Hf₂TiNi₄As₄ (hafnium titanium nickel arsenide) (Pm, No. 6) by DFT (r2SCAN) => states at the Fermi level 0.21 per eV per atom
Ti-In-Sn compound Ti₁₂In₃Sn (Pmmm, No. 47) by DFT (r2SCAN) => states at the Fermi level 0.92 per eV per atom
SrMgIrZn2 (P4/mmm) by DFT (r2SCAN) => states at the Fermi level 0.37 per eV per atom
Ti₈O₂N₃ (C2/m, No. 12) by DFT (r2SCAN) => states at the Fermi level 0.57 per eV per atom
Ag₄Si (silver silicide) (P4̄2₁c, No. 114) by DFT (r2SCAN) => states at the Fermi level 0.082 per eV per atom
Sr-Mg-In compound SrMg₂In₂ (P4/nmm, No. 129) by DFT (r2SCAN) => states at the Fermi level 0.53 per eV per atom
DyCuSb2 (P4/nmm) by DFT (r2SCAN) => states at the Fermi level 0.30 per eV per atom
Ba-Zn-In-Sn compound Ba₂Zn₄InSn₃ (P4̄m2, No. 115) by DFT (r2SCAN) => states at the Fermi level 0.27 per eV per atom